Calculated properties

* AgAuCuVTe<sub>4</sub> in P222: DFT-r2SCAN formation enthalpy -0.24 eV/atom
* Ag<sub>4</sub>Pt<sub>2</sub>GaSi in P-6m2: r2SCAN+rVV10+SOC formation enthalpy -0.14 eV/atom
* CdIn<sub>2</sub>Te<sub>2</sub>Se<sub>2</sub> in C2: DFT-PBEsol formation enthalpy -0.42 eV/atom
* VMnRu2 in P4/mmm: DFT-HSE06 formation enthalpy -0.33 eV/atom
* MgCdGe<sub>2</sub>P<sub>4</sub> in I-4: DFT (LDA) formation enthalpy -0.21 eV/atom
* BaRh<sub>2</sub>Sn in R-3m: DFT-PBEsol formation enthalpy -0.42 eV/atom
* PtAg<sub>3</sub> in P4/mmm: PET-OMat-S (machine-learned potential) formation enthalpy -0.01 eV/atom
* Cs<sub>2</sub>PdBr<sub>3</sub>Cl in Amm2: PET-MAD-S 1.6+D3(BJ) (machine-learned potential) formation enthalpy -1.57 eV/atom
* Ni3Si in Pm-3m: r2SCAN-L formation enthalpy -0.39 eV/atom; vs experimental value: formation enthalpy -149 kJ/mol (298 K)
* TiIrCoAl in F-43m: r2SCAN+rVV10 formation enthalpy -0.89 eV/atom
* BaRu2Sb2 in I4/mmm: DFT-HSE06 formation enthalpy -0.58 eV/atom
* SrMgRh<sub>2</sub>N<sub>2</sub> in P4/mmm: DFT-HSE06 formation enthalpy -0.25 eV/atom
* Mg<sub>4</sub>Ag<sub>3</sub>Ga in P4/mmm: rVV10 (remark: doubtful: it includes the strain energy of another functional's geometry) formation enthalpy -0.21 eV/atom
* BaMg<sub>2</sub>S<sub>3</sub> in P-3m1: DFT-HSE06 (remark: doubtful: it includes the strain energy of another functional's geometry) formation enthalpy -1.67 eV/atom
* Cd<sub>2</sub>HgMgS<sub>4</sub> in Pmm2: DFT-r2SCAN formation enthalpy -0.88 eV/atom
* hexagonal TaMoRu₃Pt₃ in No. 187: DFT-PBEsol formation enthalpy -0.36 eV/atom
* La<sub>3</sub>Y<sub>2</sub>LuSe<sub>3</sub>S<sub>3</sub> in Cm: optB86b-vdW (remark: doubtful: it includes the strain energy of another functional's geometry) formation enthalpy -2.10 eV/atom
* Ni<sub>4</sub>BiP<sub>3</sub>Te<sub>4</sub> in P3m1: r2SCAN+rVV10 formation enthalpy -0.12 eV/atom
* SrPtGe<sub>3</sub> in I4mm: DFT-HSE06 formation enthalpy -0.66 eV/atom
* CaAg<sub>5</sub>Mg in I-4m2: DFT-PBEsol formation enthalpy -0.22 eV/atom
* MgPbGeO<sub>4</sub> in Pmc2<sub>1</sub>: r2SCAN+rVV10 formation enthalpy -1.48 eV/atom
* Ta<sub>2</sub>Nb<sub>2</sub>W<sub>4</sub>B<sub>3</sub>C in Cm: DFT-PBEsol formation enthalpy -0.32 eV/atom
* CdZn<sub>5</sub>S<sub>3</sub>Te<sub>3</sub> in P3m1: DFT (LDA) (remark: doubtful: it includes the strain energy of another functional's geometry) formation enthalpy -0.51 eV/atom
* K<sub>2</sub>Cd<sub>2</sub>SSe<sub>2</sub> in C2/m: DFT-r2SCAN formation enthalpy -1.08 eV/atom